Computed values

Rh<sub>5</sub>Ta<sub>4</sub>As<sub>5</sub> (I-4, No. 82) / r2SCAN / average net Bader charge per Ta atom 1.57 e / average net Bader charge per Rh atom -0.82 e / average net Bader charge per As atom -0.44 e
C10H13BrO4S (P-1) / r2SCAN+rVV10 / average net Bader charge per C atom 0.17 e / average net Bader charge per H atom 0.07 e / average net Bader charge per O atom -1.28 e / average net Bader charge per S atom 2.58 e / average net Bader charge per Br atom -0.13 e
rutile VO2 (P42/mnm) / r2SCAN+U / average net Bader charge per V atom 2.24 e / average net Bader charge per O atom -1.12 e
ScZrSnC (P63mc) / r2SCAN / average net Bader charge per Sc atom 1.60 e / average net Bader charge per Zr atom 1.65 e / average net Bader charge per Sn atom -1.03 e / average net Bader charge per C atom -2.23 e
GaCuPt<sub>2</sub>Y (I-4m2, No. 119) / r2SCAN / average net Bader charge per Y atom 1.86 e / average net Bader charge per Pt atom -1.31 e / average net Bader charge per Cu atom 0.15 e / average net Bader charge per Ga atom 0.60 e
HfPu<sub>3</sub>Na<sub>4</sub>S<sub>8</sub> (R-3m, No. 166) / r2SCAN / average net Bader charge per Na atom 0.87 e / average net Bader charge per Pu atom 1.71 e / average net Bader charge per Hf atom 2.23 e / average net Bader charge per S atom -1.35 e
Au<sub>2</sub>RhTa (I-4m2, No. 119) / r2SCAN / average net Bader charge per Ta atom 1.63 e / average net Bader charge per Rh atom -0.38 e / average net Bader charge per Au atom -0.62 e
AgTl<sub>2</sub>F<sub>8</sub> (C2/m, No. 12) / r2SCAN / average net Bader charge per Tl atom 1.98 e / average net Bader charge per Ag atom 1.35 e / average net Bader charge per F atom -0.66 e
La4Rh3Pt (Pmm2) / r2SCAN / average net Bader charge per La atom 1.34 e / average net Bader charge per Rh atom -1.30 e / average net Bader charge per Pt atom -1.47 e
CaMoN3 (C2/m) / r2SCAN / average net Bader charge per Ca atom 1.55 e / average net Bader charge per Mo atom 2.22 e / average net Bader charge per N atom -1.26 e
CuAg<sub>2</sub>F<sub>6</sub> (P2<sub>1</sub>/c, No. 14) / r2SCAN+U / average net Bader charge per Ag atom 1.29 e / average net Bader charge per Cu atom 1.45 e / average net Bader charge per F atom -0.67 e
Al<sub>2</sub>RbF<sub>7</sub> (P2/m, No. 10) / r2SCAN / average net Bader charge per Rb atom 0.93 e / average net Bader charge per Al atom 2.65 e / average net Bader charge per F atom -0.89 e
Sn<sub>3</sub>Rh<sub>2</sub>Ti<sub>3</sub> (P-62m, No. 189) / r2SCAN / average net Bader charge per Ti atom 1.32 e / average net Bader charge per Rh atom -1.35 e / average net Bader charge per Sn atom -0.42 e
Ni<sub>13</sub>Nd<sub>3</sub>B<sub>2</sub> (P6/mmm, No. 191) / r2SCAN / average net Bader charge per Nd atom 1.51 e / average net Bader charge per Ni atom -0.29 e / average net Bader charge per B atom -0.35 e
BaRh<sub>2</sub>Se<sub>4</sub>O<sub>12</sub> (P2/c, No. 13) / r2SCAN / average net Bader charge per Ba atom 1.71 e / average net Bader charge per Rh atom 1.46 e / average net Bader charge per Se atom 2.04 e / average net Bader charge per O atom -1.07 e
CeOs2B2 (Fddd) / r2SCAN / average net Bader charge per Ce atom 1.61 e / average net Bader charge per Os atom -0.56 e / average net Bader charge per B atom -0.24 e
LiInBr4 (P-42c) / r2SCAN+rVV10 / average net Bader charge per Li atom 0.89 e / average net Bader charge per In atom 1.46 e / average net Bader charge per Br atom -0.59 e
Zn<sub>2</sub>Na<sub>11</sub>O<sub>8</sub> (Pmm2, No. 25) / r2SCAN / average net Bader charge per Na atom 0.83 e / average net Bader charge per Zn atom 1.21 e / average net Bader charge per O atom -1.45 e
CaRbSbS<sub>4</sub> (P2<sub>1</sub>/m, No. 11) / r2SCAN+rVV10 / average net Bader charge per Rb atom 0.85 e / average net Bader charge per Ca atom 1.56 e / average net Bader charge per Sb atom 1.64 e / average net Bader charge per S atom -1.01 e
CaK<sub>2</sub>P<sub>2</sub>O<sub>6</sub> (C2/m, No. 12) / r2SCAN / average net Bader charge per K atom 0.87 e / average net Bader charge per Ca atom 1.66 e / average net Bader charge per P atom 3.03 e / average net Bader charge per O atom -1.58 e
Al<sub>2</sub>Ta<sub>3</sub> (P4<sub>1</sub>32, No. 213) / r2SCAN / average net Bader charge per Ta atom -0.07 e / average net Bader charge per Al atom 0.10 e
VNi<sub>3</sub>S<sub>4</sub> (P-43m, No. 215) / r2SCAN / average net Bader charge per Ni atom 0.52 e / average net Bader charge per V atom 1.40 e / average net Bader charge per S atom -0.74 e
Cu<sub>5</sub>Mn (Cmmm, No. 65) / r2SCAN / average net Bader charge per Mn atom 0.70 e / average net Bader charge per Cu atom -0.14 e
AuZr<sub>2</sub>Mg (P4mm, No. 99) / r2SCAN / average net Bader charge per Mg atom 1.21 e / average net Bader charge per Au atom -1.81 e
Au2ZnGa (C2/c) / r2SCAN / average net Bader charge per Au atom -0.63 e / average net Bader charge per Zn atom 0.59 e / average net Bader charge per Ga atom 0.67 e
MoMgBa<sub>2</sub>O<sub>6</sub> (Fm-3m, No. 225) / r2SCAN / average net Bader charge per Ba atom 1.60 e / average net Bader charge per Mg atom 1.77 e / average net Bader charge per Mo atom 2.84 e / average net Bader charge per O atom -1.30 e
ZnCuIr (C2/m, No. 12) / r2SCAN / average net Bader charge per Ir atom -0.56 e / average net Bader charge per Cu atom 0.12 e / average net Bader charge per Zn atom 0.44 e
Al<sub>2</sub>AgY (R-3m, No. 166) / r2SCAN / average net Bader charge per Y atom 1.53 e / average net Bader charge per Ag atom -1.56 e / average net Bader charge per Al atom 0.02 e
Mg<sub>3</sub>Rb<sub>4</sub>H<sub>10</sub> (Cmce, No. 64) / r2SCAN / average net Bader charge per Rb atom 0.80 e / average net Bader charge per Mg atom 1.65 e / average net Bader charge per H atom -0.81 e
C<sub>8</sub>H<sub>13</sub>N<sub>3</sub>O<sub>5</sub> (P2<sub>1</sub>, No. 4) / r2SCAN+rVV10 / average net Bader charge per C atom 0.83 e / average net Bader charge per H atom 0.19 e / average net Bader charge per O atom -1.21 e / average net Bader charge per N atom -1.02 e
Zn<sub>2</sub>Rh<sub>4</sub>FeTi (P4/mmm, No. 123) / r2SCAN / average net Bader charge per Ti atom 1.55 e / average net Bader charge per Fe atom 0.72 e / average net Bader charge per Rh atom -0.74 e / average net Bader charge per Zn atom 0.35 e
ZrNi<sub>3</sub>S<sub>3</sub> (R-3, No. 148) / r2SCAN / average net Bader charge per Ni atom 0.39 e / average net Bader charge per Zr atom 1.89 e / average net Bader charge per S atom -1.02 e